Computed values

r²SCAN predicts that SrNi10P6 (Pnma) has an E$_{form}$ of -0.67 eV/atom.